formula  symmetry  functional  result
AlCsOS  No. 74  MACE-MPA-0 (machine-learned potential)  G_Hill 25.98 GPa; aggregate Young's modulus Y (VRH) 65.20 GPa; Γ-point frequency of the computational cell's topmost phonon branch 924.7 cm^-1; ν_VRH 0.255; polycrystalline longitudinal elastic wave velocity v_l 4.722 km/s; polycrystalline shear wave velocity 2.708 km/s
AsIn4PSb2  No. 6  DFT-PBE  G_Hill 20.94 GPa; aggregate Young's modulus Y (VRH) 54.04 GPa; Γ-point frequency of the computational cell's topmost phonon branch 273.8 cm^-1; mixing enthalpy with respect to Amm2 In4AsSb3 and Amm2 In4AsP3 28.94 meV/atom; ν_VRH 0.290; H_V (empirical estimate) 3.162 GPa